Calculated properties

* substitutional P at the Co site 0.7 Å below the Si-terminated CoSi₂(111) surface: rev-vdW-DF2 signed vertical distance of P above the clean slab's top atoms -0.17 Å, distance of P from the ideal lattice position 0.52 Å, shortest d(P–Si) 2.40 Å, Bader charge on P -1.14 e, maximal displacement magnitude among host atoms 0.26 Å
* the gas-phase dissociative ionization e⁻ + ZnCl(StBu) → Zn(StBu)⁺ + Cl + 2 e⁻: r2SCAN-D4//ωB97X-D3(BJ) (remark: not checked against measurements) thermodynamic energy threshold E_thr at 0 K 12.07 eV
* beta-Ga₂O₃ (010) (clean surface), O atom (in C5HF6O2; bonded to C, and to Ga of the surface) of reacted hexafluoroacetylacetone (enol) (split into C5HF6O2 (on Ga and O) and H (on O)), surface concentration Γ = 0.73 nm⁻²: HSE06 ΔSCF on r2SCAN+rVV10 geometries (remark: its lab check passed, but had no case like this; the surface is metastable, as it has a lower form; other products may be lower) O 1s binding energy (referenced to the vacuum level of the adsorbate-free surface, calibrated to one measured line) 537.40 eV, O 1s binding energy shift relative to the substrate peak 1.11 eV
* amorphous InGaZnO₄, Zn atom (bonded to 4 O; 3.71 Å from the defect) at an O vacancy holding two H (charge +2; as one H on metal and a hydroxyl; the missing O was bonded to 3 In and 1 Ga; nearest metals In at 2.1 Å, In at 2.2 Å, Ga at 2.3 Å, In at 2.4 Å and Ga at 3.4 Å): r²SCAN (remark: not checked against measurements; a learned potential made the glass; without the cell's charged background, about 0.2 eV higher per unit of positive charge; with the core hole its sign may differ) initial-state chemical shift of the Zn 1s binding energy from its mean in the defect-free film -0.07 eV, initial-state ΔBE(Zn 1s) vs. the same atom without the defect 0.08 eV
* the gas-phase ion-pair formation e⁻ + SnF3(NH2) → SnF3⁻ + NH2⁺ + e⁻: PBE0-D3(BJ)//ωB97X-D3(BJ) (remark: not checked against measurements) thermodynamic energy threshold E_thr at 0 K 10.06 eV
* amorphous In-Ga-O with In:Ga = 1:2, Ga atom (bonded to 5 O at 1.89 to 1.95 Å), defect-free quenched configuration #1: r²SCAN (remark: such values missed their lab check; a learned potential made the glass) ⁷¹Ga quadrupole coupling C_Q (eQV_zz/h) 17.0 MHz, electric-field-gradient (EFG) asymmetry η 0.53
* elementary step CHNH₂* + * → CHNH* + H* on NiSi₂(111) with Si termination: optB88-vdW//rev-vdW-DF2 (remark: not checked against measurements) reaction energy for separately adsorbed reactants and products -0.09 eV
* α-quartz silicon dioxide in P3₂21, #154, As(Si)-C(Si) complex, charge +1, C1 symmetry, atom: the defect's C, with 3 O as neighbours: r²SCAN highest single-atom vibrational wavenumber with all other atoms frozen 1303 cm^-1, Einstein-oscillator wavenumber ν̃_E for one atom vibrating along its second-stiffest axis in an otherwise rigid lattice 1270 cm^-1, Einstein-oscillator wavenumber ν̃_E for one atom vibrating along its axis of smallest force constant in an otherwise rigid lattice 604 cm^-1
* reaction Ru(EtCp)2* → Ru(EtCp)* + (EtCp)* on Ru(0001) precovered with 3.8 NH per nm², supercell area of 1.59 nm²: harmonic transition-state theory on RPBE//rev-vdW-DF2 (remark: a lower path, on which other bonds change too, may exist; the path may rise further; only an estimate, as no saddle converged; may be too fast, as any rise to the separated fragments isn't counted; the reactant is unbound in this method, so this means little) base-10 logarithm of the forward reaction rate constant in s⁻¹ at 200 °C -8.2, base-10 logarithm of the forward reaction rate constant in s⁻¹ at 300 °C -4.4, base-10 logarithm of the forward reaction rate constant in s⁻¹ at 400 °C -1.7
* Cl at the Σ3 (111)[1-10] symmetric tilt grain boundary in fcc Ir, one solute atom per 0.77 nm²: r²SCAN (remark: only its sign was checked against measurements) change in ideal work of separation per segregant atom, Rice-Wang thermodynamic model, segregant remaining at its as-fractured site (negative if embrittling) -4.69 eV, areal change in separation energy caused by the solute, with no solute rearrangement to other sites on the fracture surface -0.98 J m⁻²
* gas-phase ion-pair formation e⁻ + SiH3(iPr) → SiH2(iPr)⁺ + H⁻ + e⁻: B2GP-PLYP-D3(BJ)//ωB97X-D3(BJ) (remark: not checked against measurements) thermodynamic energy threshold E_thr at 0 K 10.27 eV
* isolated neutral H–V diatomic system, different orbitals for different spins, lowest state found: scalar-relativistic r2SCAN S² expectation value at an internuclear distance of 1.2 Å 6.01, S² expectation value at an internuclear distance of 1.3 Å 6.01
* the gas-phase reaction WCl2(NH2)4 → WCl2(NH2)3 + NH2: a collision-limit estimate on PBE0-D3(BJ) (remark: not checked against measurements) upper limit of log10 k∞ (k∞ in s⁻¹) at 200 °C -2.3, upper limit of log10 k∞ (k∞ in s⁻¹) at 300 °C 1.3, upper limit of log10 k∞ (k∞ in s⁻¹) at 400 °C 3.8
* pristine RuAl (110) facet, O atom (bonded to C; one of 2 alike) of intact adsorbed Cr(CO)6, surface concentration Γ = 1.00 nm⁻²: RPBE ΔSCF on r2SCAN+rVV10 geometries (remark: its lab check passed, but had no case like this; at best metastable, as a reacted form is lower; a charge-transfer final state, so the main line may lie higher) BE(O 1s) relative to the Fermi edge with single-line experimental calibration 531.98 eV
* Ir(acac)3 adsorbed on Al/Ir-terminated IrAl(110), acac: acetylacetonate: rev-vdW-DF2 change in zero-point energy upon adsorption -0.02 eV, net QTAIM charge on the adsorbate -0.66 e, work function shift on adsorption at 1 adsorbate per 1.79 nm² -0.98 eV, top harmonic vibrational frequency of the adsorbed species 3111 cm^-1
* Al(CH3)3 adsorbed on Al/Ni-terminated NiAl(110) precovered with 1.2 acac per nm², 1.64 nm² cell, acac: acetylacetonate: optB88-vdW//rev-vdW-DF2 (remark: the same calculation in rev-vdW-DF2 missed its lab check on clean surfaces; the clean surface's cell may differ in width) E_ads − E_ads(clean surface), positive if weaker -0.16 eV
* reaction 2 Ru(s) + Si2H6(g) → 2 RuSi(s) + 3 H2(g): optB88-vdW//rev-vdW-DF2 (remark: not checked against measurements) electronic contribution to the reaction energy -2.43 eV, free energy change of the reaction at 200 °C, 1 bar of each gas -3.43 eV, free energy change of the reaction at 300 °C, 1 bar of each gas -3.61 eV, free energy change of the reaction at 400 °C, 1 bar of each gas -3.80 eV
* model 2 of the SiO₂/Si(001) interface, Si atom (bonded to 1 O at 1.64 Å and 3 Si at 2.44 to 2.48 Å; 1.4 Å from the defect's centre; 1.3 Å into the Si from the interface) at an O vacancy (charge 0; 0.9 Å into the Si from the interface) in a stack: HSE06 (remark: one small model of the interface) Si IAO charge (ground state) 0.57 e
* perovskite SrTiO3 with 1 Hf for Ti in 4 formula units, (001) film at -1% biaxial strain, space group P1, pseudocubic axes a ≤ b: PBEsol (remark: the same calculation in r2SCAN+rVV10 missed its lab check; functionals give different space groups; for one orientation of the dopants; the cell is polar, so this may be a frozen ferroelectric's response; r2SCAN+rVV10 missed a lab check of how strain shifts anatase's soft mode; omits the quantum motion that keeps real SrTiO3 non-polar) soft TO mode frequency for E ∥ a 28 cm^-1, frequency of the soft mode polarized along b 29 cm^-1, soft-mode frequency along the c axis 162 cm^-1, soft-mode fraction of the ionic dielectric constant along a 0.19, fraction of the b-axis ionic permittivity due to the soft mode 0.23, soft-mode fraction of the ionic dielectric constant along c 0.36
* gas-phase EI fragmentation HfClBr₃ + e⁻ → [HfBr₃]⁺ + Cl + 2e⁻: ωB97M-V//ωB97X-D3(BJ) (remark: not checked against measurements) thermodynamic energy threshold E_thr at 0 K 12.82 eV
* gallium(III) phosphide (GaP), Na(Ga), charge state -2, free-carrier scattering neglected, defect concentration 1 × 10²⁰ cm⁻³: r2SCAN + T-matrix and Boltzmann transport (remark: this method missed its lab check on dopants that give free carriers; the defect's scattering is probably a little low) lattice thermal conductivity at 300 K with defect scattering from force-constant changes only 33.1 W/mK
* orthorhombic Ge8 Ni5 Sc9 in Immm, #71, r2SCAN-relaxed structure, a < b < c: HSE06 + Boltzmann transport with a constant mean free path (remark: the same calculation in r2SCAN missed its lab check; a component's sign depends on the scattering that is assumed; may not be converged; so anisotropic that a polycrystal's value can lie far from the mean) ordinary Hall coefficient R0 at 295 K in a weak field parallel to a (negative for electron-like carriers) -2.40 ×10⁻¹⁰ m³/C, ordinary low-field Hall coefficient RH for B ∥ b at 295 K (negative for electrons) -0.735 ×10⁻¹⁰ m³/C, initial slope dρ_H/dB of the ordinary Hall resistivity at 295 K for B ∥ c (negative if electron-like) 2.11 ×10⁻¹⁰ m³/C, ordinary Hall coefficient R0 in the weak-field limit at 295 K, averaged over directions (negative for electron-like carriers) -0.341 ×10⁻¹⁰ m³/C
* H₂S adsorbed on freestanding monolayer h-BN, molecularly adsorbed at 0.74 per nm²: RPA@PBEsol//r2SCAN+rVV10 (remark: not checked against measurements) Ead (negative values indicate attraction to the surface) -0.12 eV
* triclinic hafnium zirconate (HfZrO₄) in P1̄, #2, B(Zr), ordered compound, μi set to the pure elements: HSE06 (remark: a hybrid suits this metal reservoir poorly; not checked against measurements) defect formation energy at mid-gap 5.40 eV, stable charge state q at midgap EF -1 e, formation energy at the VBM for charge state +3 4.09 eV, formation energy at the VBM for charge state -1 8.12 eV